Simulation summary

Within PET-OMAD-S (machine-learned potential), the (100) face of orthorhombic NaCa3Bi2H in Immm, No. 71 (9.2 Å thick layer) is found to have a surface energy per unit area of 0.7 J/m2.
A S_Se center (next to 4 Rh) in tetragonal MnRh5Se8 in I-4m2, No. 119 (substitution level 1/16) was studied in PBEsol+DMFT, where its maximum PM-phase persistent d-shell moment equals 3.769 Bohr magnetons and its maximum instantaneous local moment of a d shell equals 3.913 Bohr magnetons.
An Al_Sn center in trigonal Au3In4Sn2 in P-3m1, No. 164 (substitution level 1/8) was studied in HSE06, where its DOS within ~0.4 eV of EF equals 0.293 states/eV per atom.
Within r2SCAN, a Be_Al center in Ta2AlC MAX phase in P6_3/mmc, No. 194 (doped with 25% beryllium) is found to have a lattice parameter a of 3.088 Å, a c-axis lattice parameter of 13.54 Å, a mean dopant-site bond length (CN = 12) of 2.834 Å and a ΔV/V (per-atom volumes) of -2.029 %.
The (11-20) face of hexagonal V2IrC in P6_3/mmc, No. 194 (7.1 Å thick layer) was studied in r2SCAN, where its vacuum work function equals 4.2 eV.
Within TM, the (101) face of tetragonal CaScAu4 in P4/mmm, No. 123 (13.3 Å thick layer) is found to have a vacuum work function of 4.3 eV.
orthorhombic MoPO4 in Cmcm, No. 63 was studied in PBEsol+DMFT (remark: not the ground state), where its maximum PM-phase persistent d-shell moment equals 2.844 Bohr magnetons and its maximum instantaneous local moment of a d shell equals 2.990 Bohr magnetons.
monoclinic Cu4Zn2TiGeS8 in Pm, No. 6 was studied in PBEsol, where its strong-absorption onset (α = 10 μm⁻¹) equals 1.434 eV, its power reflection coefficient at 589 nm equals 33.25 %, its optical constant n at 589 nm equals 3.349, its imaginary part of the refractive index at 589 nm equals 1.075, its optical constant n at 193 nm equals 2.201 and its imaginary part of the refractive index at 193 nm equals 1.746.
Within optB88-vdW, the (100) face of orthorhombic HfZrAs2S2 in Imm2, No. 44 (7.1 Å thick layer) is found to have a vacuum work function of 4.4 eV.
Within PBEsol, the (100) face of tetragonal SrMnSb2 in P4/nmm, No. 129 (6.5 Å thick layer) (remark: not the ground state) is found to have a vacuum work function of 3.6 eV.
A Va_V^0 center in tetragonal CaV2Ga4 in I4/mmm, No. 139 (28-atom host supercell, chemical potentials taken from the elemental phases) was studied in PBEsol (remark: doubtful: the cells may be in different spin or electronic states, so their differences needn't come from the stated change), where its energy of formation equals 1.7 eV.
Within r2SCAN, a Va_S^0 center in rhombohedral Ag3TaSSe3 in R3m, No. 160 (32-atom host supercell, chemical potentials taken from the elemental phases) is found to have an energy of formation of 2.6 eV.
Within r2SCAN, a Va_Ru^0 center in rhombohedral Ta2RuNiSi2 in R3m, No. 160 (supercell size: 24 atoms) is found to have a mean outward NN displacement Δr around the defect of -0.153 Å and a maximum change in position of a host atom of 0.408 Å.
Within HSE06+D3(BJ), a sheet of VSnS4 in P2/c (2 layers) is found to have a maximum site-projected spin moment of 1.097 Bohr magnetons.
Within HSE06, an Al_Si center (site 2 of 3) in tetragonal La2VPt3Si4 in P-4m2, No. 115 (substitution level 1/16) is found to have a DOS within ~0.4 eV of EF of 0.352 states/eV per atom, a spin polarization around the Fermi energy of -2.86 %, a net spin magnetization integrated over the cell of 10.55 Bohr magnetons and a maximum site-projected spin moment of 2.373 Bohr magnetons.
Within r2SCAN, a (10-10)-oriented slab of TiPdIn (approximately 8 Å thick) (remark: doubtful: the average over energy may be far from the value at the Fermi level itself, and can even change the other way) is found to have a DOS within ~0.2 eV of EF of 1.049 states/eV per atom.
Within PBEsol, a Sn_Ga center (site 2 of 2) in monoclinic Ga3AlAs2Sb2 in C2, No. 5 (substitution level 1/12) (remark: doubtful) is found to have an energy of substitution of 0.9 eV.
Within r2SCAN, a Sb_Sn center in cubic Nb4SnSe8 in F-43m, No. 216 (substitution level 1/4) (remark: doubtful: the moment doesn't fit the electron count, so bands are partly filled on this k-mesh) is found to have a net spin magnetization integrated over the cell of 7.453 Bohr magnetons and a maximum site-projected spin moment of 0.342 Bohr magnetons.
Within optB88-vdW, tetragonal Ba2AuAg3Sn4 in P-4m2, No. 115 is found to have a DOS within ~0.4 eV of EF of 0.495 states/eV per atom.
Within r2SCAN, the (100) surface of NpAu2Si2 in I4/mmm (8.3 Å film) is found to have a vacuum work function of 4.4 eV.
A Sb_Ru center in 6H-perovskite NaBa3Ru2O9 (substitution level 1/4) was studied in PBEsol (remark: not the ground state), where its calculated highest occupied to lowest unoccupied eigenvalue gap equals 0.000 eV.
Within HSE06, a Hg_Zn^0 center (site 2 of 3) in trigonal Cd2HgZn3S6 in P3m1, No. 156 (supercell size: 36 atoms) is found to have a calculated widest band gap in the vicinity of the Fermi level of 1.764 eV and a calculated highest occupied to lowest unoccupied eigenvalue gap of 1.764 eV.
Within LDA (VWN), orthorhombic DyNiIn2 in Cmcm, No. 63 is found to have a net magnetization of 1.2 μ_B/atom.
Within optB88-vdW, the (001) surface of BaWN3 in C2/m (12.4 Å film) is found to have a CBM depth below vacuum of 2.3 eV.
A neutral Sn vacancy in Mg3CdSn2O8 in C2/m (28-atom cell) was studied in LDA, where its net spin magnetization integrated over the cell equals 3.999 Bohr magnetons and its maximum site-projected spin moment equals 0.735 Bohr magnetons.
Within HISS, trigonal SnPt4Se10 in P-3m1, No. 164 is found to have a DOS within ~0.4 eV of EF of 0.050 states/eV per atom.
Within BEEF-vdW, the (10-10) face of trigonal Au2In6Sn in P-3m1, No. 164 (16.1 Å thick layer) (remark: doubtful) is found to have a DOS within ~0.2 eV of EF of 0.358 states/eV per atom.
The (11-20) face of rhombohedral CoPt2Ni2 in R3m, No. 160 (9.2 Å thick layer) was studied in BEEF-vdW, where its net magnetization equals 0.8 μ_B/atom.
A H_i^0 center in hexagonal La5Sb3Br in P6_3/mcm, No. 193 (supercell size: 36 atoms) was studied in r2SCAN, where its DOS within ~0.4 eV of EF equals 0.687 states/eV per atom.
Within r2SCAN, NiAgIn4 in P4/mmm is found to have a lattice parameter a of 4.442 Å and a c-axis lattice parameter of 6.560 Å.
Within HSE06, tetragonal Sc8Ta in I4/mmm, No. 139 is found to have a DOS within ~0.2 eV of EF of 0.859 states/eV per atom.
Within r2SCAN, the (11-20) face of rhombohedral LaRuCo2 in R3m, No. 160 (4.1 Å thick layer) is found to have a calculated bandgap of 0.0 eV.